First-principles data

HSE06 with spin-orbit coupling where it matters, averaged at 300 K, over all directions run on HgInAsSe in R3m, rhombohedral finished: mean hole mass in HSE06 = 0.31 mₑ
HSE06 with spin-orbit coupling where it matters, averaged at 300 K, over all directions run on BaMg2Sb2 in P-3m1, trigonal finished: mean hole mass in HSE06 = 0.39 mₑ
HSE06 with spin-orbit coupling where it matters, averaged at 300 K, over all directions run on Cu2CdGeSe2S2 in C2 finished: mean hole mass in HSE06 = 0.67 mₑ
HSE06 with spin-orbit coupling where it matters, averaged at 300 K, over all directions run on luzonite-type InGa3As4 finished: mean hole mass in HSE06 = 0.42 mₑ
HSE06 with spin-orbit coupling where it matters, averaged at 300 K, over all directions run on Ca2PI in R-3m, rhombohedral finished: mean hole mass in HSE06 = 1.77 mₑ
HSE06 with spin-orbit coupling where it matters, averaged at 300 K, over all directions run on RuPS in P2_1/c, monoclinic finished: mean hole mass in HSE06 = 0.81 mₑ
HSE06 with spin-orbit coupling where it matters, averaged at 300 K, over all directions run on Ag2SnSe2S in Cmc2_1, orthorhombic finished: mean hole mass in HSE06 = 1.47 mₑ
HSE06 with spin-orbit coupling where it matters, averaged at 300 K, over all directions run on In2GeSe in I-42d finished: mean hole mass in HSE06 = 0.73 mₑ
HSE06 with spin-orbit coupling where it matters, averaged at 300 K, over all directions run on Ca3Al2P4 in C2/c finished: mean hole mass in HSE06 = 0.41 mₑ
HSE06 with spin-orbit coupling where it matters, averaged at 300 K, over all directions run on Ba2ZnAs2 in Ibam, orthorhombic finished: mean hole mass in HSE06 = 0.68 mₑ
HSE06 with spin-orbit coupling where it matters, averaged at 300 K, over all directions run on AuScS2 in R-3m, rhombohedral finished: mean hole mass in HSE06 = 0.47 mₑ
HSE06 with spin-orbit coupling where it matters, averaged at 300 K, over all directions run on ZnInAsSe in R3m, rhombohedral finished: mean hole mass in HSE06 = 0.28 mₑ
HSE06 with spin-orbit coupling where it matters, averaged at 300 K, over all directions run on CuCdAlS3 in C222_1, orthorhombic, carriers: holes finished: mean hole mass in HSE06 = 1.95 mₑ
HSE06 with spin-orbit coupling where it matters, averaged at 300 K, over all directions run on alpha-BaCu2S2 finished: mean hole mass in HSE06 = 0.71 mₑ
HSE06 with spin-orbit coupling where it matters, averaged at 300 K, over all directions run on monoclinic silver antimony disulfide in C2/c, monoclinic finished: mean hole mass in HSE06 = 1.17 mₑ
HSE06 with spin-orbit coupling where it matters, averaged at 300 K run on CdAlAsSe in R3m, rhombohedral finished: mean hole mass in HSE06 = 0.47 mₑ